Calculations on Cu₄O₃ (I4₁/amd, no. 141) (temperature: 300, grain: 50) with Boltzmann equation in r²SCAN+U (remark: without scattering by spins) yield a κl,avg (300 K, phonon BTE, r2SCAN+U) of 14.05 W/(m·K), a lowest directional κL at room temperature (r2SCAN+U, phonon BTE) of 10.24 W/(m·K), a lattice thermal conductivity anisotropy κ_max/κ_min at room temperature (r2SCAN+U, BTE) of 1.56 and a mean phonon thermal conductivity κph at room temperature and 50 nm grain size calculated using r2SCAN with a Hubbard U correction of 8.1 W/(m·K).
With Boltzmann equation in r²SCAN+U, we obtain for KCuO₂ (Cmcm, no. 63) (temperature: 300) a κl,avg (300 K, phonon BTE, r2SCAN+U) of 6.26 W/(m·K), a lowest directional κL at room temperature (r²SCAN+U) of 2.09 W/(m·K), a r2SCAN+U anisotropy ratio (max/min) of the lattice thermal conductivity at room temperature of 6.4, an average frequency-normalised phonon broadening at room temperature at the r2SCAN+U level of 2.5 % and a coherence fraction κC/κL at room temperature (r2SCAN+U, BTE) of 4.10 %.
With Boltzmann equation in r²SCAN+U, we obtain for CsRbNi₂Cr₃O₁₂ (P2₁3, no. 198) (temperature: 300) (remark: without scattering by spins) a κl,avg (300 K, phonon BTE, r2SCAN+U) of 1.04 W/(m·K), a lowest directional κL at room temperature (r2SCAN+U, phonon BTE) of 1.04 W/(m·K) and a lattice thermal conductivity anisotropy κ_max/κ_min at room temperature (r2SCAN+U, BTE) of 1.00.
Calculations on MoO₃ (P6₃/m, no. 176) (temperature: 300) with Boltzmann equation in r²SCAN+U yield a κl,avg (300 K, phonon BTE, r2SCAN+U) of 4.19 W/(m·K), a lowest directional κL at room temperature (r²SCAN+U) of 1.64 W/(m·K), a r2SCAN+U anisotropy ratio (max/min) of the lattice thermal conductivity at room temperature of 5.7, an average frequency-normalised phonon broadening at room temperature at the r2SCAN+U level of 2.2 % and a coherence fraction κC/κL at room temperature (r2SCAN+U, BTE) of 5.88 %.
Calculations on TiW₃O₈ (Pm, no. 6) (temperature: 300, grain: 50) with Boltzmann equation in r²SCAN+U yield a κl,avg (300 K, phonon BTE, r2SCAN+U) of 8.78 W/(m·K), a lowest directional κL at room temperature (r2SCAN+U, phonon BTE) of 7.00 W/(m·K), a lattice thermal conductivity anisotropy κ_max/κ_min at room temperature (r2SCAN+U, BTE) of 1.41, a mean fractional linewidth ⟨Γ/ω⟩ at room temperature from the r2SCAN+U phonon Boltzmann equation of 1.23 %, a coherence fraction κC/κL at room temperature (r2SCAN+U, BTE) of 4.65 % and a mean phonon thermal conductivity κph at room temperature and 50 nm grain size calculated using r2SCAN with a Hubbard U correction of 3.5 W/(m·K).
Calculations on CdZnMn2O4 (I-4) (temperature: 300, grain: 50) with Boltzmann equation in r²SCAN+U (remark: without scattering by spins) yield a κl,avg (300 K, phonon BTE, r2SCAN+U) of 8.76 W/(m·K), a lowest directional κL at room temperature (r2SCAN+U, phonon BTE) of 7.14 W/(m·K), a lattice thermal conductivity anisotropy κ_max/κ_min at room temperature (r2SCAN+U, BTE) of 1.34 and a mean phonon thermal conductivity κph at room temperature and 50 nm grain size calculated using r2SCAN with a Hubbard U correction of 4.7 W/(m·K).